optB88-vdW//rev-vdW-DF2 run on Langmuir–Hinshelwood step cyclo[C(CHCH)CHCHCHCHCH](a) + O(a) → cyclo[C(CHC)CHCHCHCHCH](a) + OH(a) over Mo(111) (remark: the same calculation in rev-vdW-DF2 missed its lab check) finished: activation energy relative to the separately adsorbed reactants = 0.66 eV
RPBE//r2SCAN+rVV10 run on Ir(111) + 3.9 H/nm² (adsorbed on the bare surface), reaction H(g) → H(surface), simulation cell with a 0.76 nm² cross-section parallel to the surface (remark: r2SCAN+rVV10 missed its lab check) finished: mean energy of reaction for building up this coverage from zero = -2.68 eV
r2SCAN + Boltzmann transport with a constant mean free path run on cubic Li2AuGa (space group F-43m), after r2SCAN structural relaxation (remark: this method missed its lab check) finished: ordinary R_H (295 K, B → 0) = 0.543 ×10⁻¹⁰ m³/C
LAK on r2SCAN geometries run on amorphous oxide with a metal composition of In:Ga:Zn = 4:1:1, O atom (bonded to 2 In and 1 Ga; 3.38 Å from the defect) at interstitial H (charge -1; as a hydroxyl; nearest metals Zn at 2.2 Å, In at 2.4 Å, In at 2.6 Å, Ga at 2.7 Å and Zn at 3.2 Å) (remark: such values missed their lab check; a learned potential made the glass; the structure isn't a minimum in HSE06; metals trap two of the electrons, and in HSE06 such forms are almost never as stable as charge +1; includes a lasting rearrangement of the glass) finished: nuclear quadrupole coupling constant C_Q of ¹⁷O = 4.56 MHz
r2SCAN run on amorphous oxide with a metal composition of In:Ga:Zn = 1:3:6, O atom (bonded to 1 In, 1 Ga and 2 Zn; 3.46 Å from the defect) at an O vacancy (charge 0; the missing O was bonded to 2 Ga and 1 Zn; nearest metals Ga at 1.3 Å, Ga at 1.7 Å, Zn at 2.3 Å, Ga at 3.1 Å and Zn at 3.1 Å) (remark: such values missed their lab check; a learned potential made the glass) finished: nuclear quadrupole coupling constant C_Q of ¹⁷O = -2.46 MHz, η_Q = 0.80
LAK + Boltzmann transport with a constant mean free path run on LaB2C2 (space group P4/mbm), r2SCAN structure (remark: the same calculation in r2SCAN missed its lab check) finished: weak-field ordinary Hall coefficient at 295 K with the magnetic field along the a axis = -3.20 ×10⁻¹⁰ m³/C, weak-field ordinary Hall constant at 295 K for a c-axis field (positive if hole-like) = -3.27 ×10⁻¹⁰ m³/C, ordinary ⟨R_H⟩ (295 K, B → 0, orientation average) = -3.22 ×10⁻¹⁰ m³/C
HISS run on N vacancy with added H near the interface of pseudomorphic Al0.25Ga0.75N on GaN(0001), interface 1 (Al0.25Ga0.75N on Ga-polar GaN(0001)), 1.6 Å into the GaN (remark: one site in one model; the passivant doesn't stay bonded at the defect; not checked against measurements) finished: binding energy E_b referenced to an isolated H atom, positive for a bound state, with the defect charge unchanged at +2 = 3.45 eV, binding energy with respect to free atomic hydrogen (positive if favorable) for a Fermi level at the GaN valence band edge = 2.54 eV, binding energy with respect to free atomic hydrogen for a mid-gap Fermi level in GaN (positive means favourable) = 2.28 eV
PBE0-D3(BJ) run on gas-phase reaction B(CH2SiMe3)Cl2 → BCl2 + CH2SiMe3 (remark: not checked against measurements) finished: bond-breaking enthalpy at 298 K = 443.3 kJ/mol, reaction entropy at 298 K and 1 bar = 201 J/(mol K)
a collision-limit estimate on PBE0-D3(BJ) run on the gas-phase reaction Pd(thd)2 → Pd(thd) + thd, thd: 2,2,6,6-tetramethyl-3,5-heptanedionato (remark: not checked against measurements) finished: upper-bound log10 k(p→∞) at 200 °C, with k in s⁻¹ = -15.6, upper-bound log10 k(p→∞) at 300 °C, with k in s⁻¹ = -8.8, upper-bound log10 k(p→∞) at 400 °C, with k in s⁻¹ = -4.0
LAK + Landauer transport run on Mg at the Σ11 (113)[1-10] symmetric tilt grain boundary in fcc Cu, occupying Cu lattice sites, 3.14 solutes per nm² (remark: the same calculation in r2SCAN missed its lab check on pure metals' clean boundaries; may not be converged) finished: change in specific resistance relative to the clean grain boundary = 0.0274 fΩ m², area-normalized resistance = 0.0945 fΩ m², average reflection probability R = 9.65 %, area-normalised Landauer conductance, G/A = 1.022 ×10¹⁵ S/m²
r2SCAN+rVV10 run on monoclinic (P21/c) ZrO2 with Al on 6.25% of the cation sites, Ga on 6.25% of the cation sites and compensating vacancies on 3.12% of the O sites, stress-free, one quasi-random Zr28Al2Ga2O62 cell finished: average Born effective charge of Al = 3.42 e, average Born effective charge of Zr = 5.19 e, average Born effective charge of Ga = 3.46 e, average Born effective charge of O = -2.57 e
r2SCAN run on hexagonal Ti5Si3 (space group P6_3/mcm), Ag dissolved, chemical-potential range limited by precipitation of the pure elements or by vacancies forming spontaneously, without other compounds as competing phases (remark: this method missed its lab check) finished: equilibrium activation energy Q for diffusion via Ti vacancies in the Ti-rich limit, measured from its lowest-energy site = 6.63 eV, Si-rich equilibrium activation enthalpy of diffusion via V_Ti, with its most stable site as the zero of energy = 4.13 eV
RPBE at r2SCAN's lattice run on beta-Ga2O3, H interstitial, charge +1, Cs symmetry, local vibrational mode: the 2nd highest of 3, a bend or wag of H across its bond to O finished: harmonic frequency ω = 1376 cm^-1
r2SCAN+rVV10 run on AlH3(NEtMe2) adsorbed on hydroxylated α-Al2O3(0001), with 15.3 bridging OH per nm², coverage 0.73 per nm², intact finished: slab deformation energy = 0.30 eV, adsorbate contribution to the deformation energy = 0.55 eV, ΔE_int of the deformed adsorbate and slab = -2.00 eV, ΔE_c,nl on adsorption (nonlocal dispersion term) = -0.35 eV
HSE06-D3(BJ)//r2SCAN+rVV10 run on fluorinated (110) face of rutile-phase SnO2 carrying 9.3 fluorine atoms per square nanometer, ligand transfer F* + SiCl4 → Cl* + SiFCl3, which hands Cl to a top Sn atom (originally bonded to 5 O and 1 F), simulation cell with a 1.29 nm² cross-section parallel to the surface (remark: r2SCAN+rVV10 missed its lab check on barriers; sensitive to the slab's thickness) finished: activation energy from the adsorbed state = 1.24 eV, apparent activation barrier relative to the separated reactants = 0.72 eV, E_a,rev (from the adsorbed products) = 2.01 eV, overall energy barrier, desorption included (largest energy rise from any state to any later state) = 1.24 eV
r2SCAN ΔSCF on r2SCAN+rVV10 geometries run on bare (0001)-oriented cobalt surface, C atom (in C6H15NSi; bonded to H, N and 2 C; one of 2 alike) of reacted SiH3(NiPr2) (split into C6H15NSi (on Co) and 2 × H (on Co)), coverage = 1.19/nm2 (remark: not checked against measurements; other products may be lower) finished: initial-state part of the C 1s shift (relative to C bonded to H, N and 2 C in gaseous SiH3(NiPr2), after adding the adsorbate-free surface's work function) = 1.23 eV